First-principles data

Pb₃Mg₂Se₃S₂ [Imm2, No. 44], +1.5% axial strain in the [100] direction by DFT (PBEsol) -> volume per atom 24.5 Å³ per atom
Al₄In₂As₅Sb [P3m1, No. 156], (0001) in-plane biaxial strain of +0.5% by DFT (PBEsol) -> electron band mass 0.07 m₀
InPt₂Ca₂ [C2/c, No. 15] by r²SCAN+SOC -> theoretical Eg 0.00 eV
Zn₅Ag [P4/mmm, No. 123] by PET-OMAD-S (machine-learned potential) -> E_form -0.02 eV per atom
CrBaO₄ [I4₁/a, No. 88], -1% axial strain in the [100] direction by TM (remark: doubtful) -> direction-averaged hole mass mh (harmonic mean) 2.470 m₀
ZnRu₂V [Fm3̄m, No. 225] by hybrid DFT (HSE06) -> density of states N(E) averaged over approximately EF ± 0.2 eV 0.630 states/eV per atom, ⟨vF⟩ 4.358 10⁵ m/s, shear modulus (VRH average) 103.6 GPa, polycrystalline Young's modulus (Hill) 274.1 GPa, elastic constant C11 354.7 GPa, elastic constant C12 208.7 GPa
MgCs₂Si [Cmcm, No. 63] by MACE-MPA-0 (machine-learned potential) -> volume per atom 42.7 Å³ per atom
InAl₅P₂As₄ [P3m1, No. 156], +2% [11̄00] uniaxial strain, lateral dimensions fixed by TM -> theoretical Eg 0.71 eV
ZrMoSn2S8 [C2/m] by DFT (r2SCAN) -> mean bond length between the Zr site and its 6 nearest neighbours 2.574 angstrom
SrMgZn2In2 [P-3m1] by hybrid DFT (HSE06) (remark: without LO-TO splitting) -> highest Γ-point phonon frequency 175 cm^-1
AgRaSF [P4/nmm, No. 129], +3% [001] uniaxial strain, lateral dimensions fixed by TASK -> electron band mass 0.42 m₀
ScCu3P2 [P-3m1] by hybrid DFT (HSE06) -> elastic constant C33 150.2 GPa, elastic constant C44 42.73 GPa, polycrystalline Poisson's ratio ν (Hill average) 0.344, polycrystalline longitudinal sound velocity 5.459 km/s, transverse acoustic velocity vT in polycrystalline form 2.664 km/s, θD from the mean sound velocity 369.1 K
VNb₄TaC₃ [Cm, No. 8] by DFT (r2SCAN) -> density of states N(E) averaged over approximately EF ± 0.2 eV 0.375 states/eV per atom
TiCaGeO₅ [C2/c, No. 15] by MACE-MPA-0 (machine-learned potential) -> E_form -2.78 eV per atom
Bi₂CuU [P4/nmm, No. 129] by DFT (PBEsol) (remark: not the ground state) -> transverse acoustic velocity vT in polycrystalline form 1.571 km/s, θD from the mean sound velocity 183.4 K
In₄NP₂As [Pm, No. 6] by DFT (PBEsol) -> shear modulus (VRH average) 30.70 GPa, polycrystalline Young's modulus (Hill) 80.67 GPa, polycrystalline Poisson's ratio ν (Hill average) 0.314, Vickers hardness HV from an empirical formula 4.635 GPa, polycrystalline longitudinal sound velocity 4.547 km/s, transverse acoustic velocity vT in polycrystalline form 2.368 km/s
SrZrSbPO8 [Cm] by DFT (PBEsol) -> E_form -2.46 eV per atom
TiNiGeSi [Pmn21] by DFT (r2SCAN) -> E_form -0.39 eV per atom
InCaAsSe [R3m, No. 160] by DFT-LDA (remark: doubtful: the gap is so narrow that the bands may be inverted) -> electron band mass 0.04 m₀
NiPtIr₄ [Pm, No. 6] by HSEsol -> net magnetic moment μ 0.43 Bohr magnetons per atom
SnIrTiLi [F4̄3m, No. 216] by hybrid DFT (HSE06) -> E_form -0.85 eV per atom
CoIr2Ge4 [C2/m] by DFT (r2SCAN) -> density of states N(E) averaged over approximately EF ± 0.2 eV 0.315 states/eV per atom, spin polarization ratio near the Fermi energy -12.03 %, largest on-site spin moment 0.726 μ_B
Ni₅Fe [Cmmm, No. 65] by DFT (PBEsol) -> theoretical density 9.192 g/cm³, mean nearest-neighbor separation 2.444 angstrom, a-axis lattice constant 3.479 angstrom, cell length b 10.39 angstrom, unit-cell parameter c 3.490 angstrom, mean bond length between the Fe site and its 12 nearest neighbours 2.455 angstrom
MgIn2Se2Te2 [C2] by DFT (PBEsol) -> volume per atom 31.3 Å³ per atom
Mg₃Co₂Mn [P4/mmm, No. 123], with the lattice vectors of MnCo₂Tl₃ by PBEsol+DMFT -> max. long-lived d moment (PM state) 3.892 μ_B, maximum equal-time d-shell moment 3.934 μ_B
C₅N₄ [R3c, No. 161], (112̄0) in-plane biaxial strain of +2% by HSE06+BSE -> median energy of optical excitations 10.55 eV
Mn₃ReHf₂ [R3̄m, No. 166] by vdW-DF-C09 (remark: doubtful: it includes the strain energy of another functional's geometry) -> E_form -0.31 eV per atom
Bi₂NiSc [P4/nmm, No. 129] by MGGAC -> density of states N(E) averaged over approximately EF ± 0.2 eV 0.582 states/eV per atom
BiInPd₄Mn₂ [R3̄m, No. 166] by DFT (PBEsol) -> bulk modulus B0 134 GPa
Pb2HfNbSe6 [P4/mmm] by optB86b-vdW -> E_form -0.51 eV per atom
C₁₆H₁₁BrO [P2₁/c, No. 14], under an applied pressure of 2 GPa by HSE06+D3 -> distance from H to its farthest first-shell neighbor 1.094 angstrom, volumetric strain -11.90 %
Sn₄Au₅AgSb₄ [P1̄, No. 2], under an applied pressure of 1 GPa by DFT (PBEsol) -> density of states N(E) averaged over approximately EF ± 0.4 eV 0.396 states/eV per atom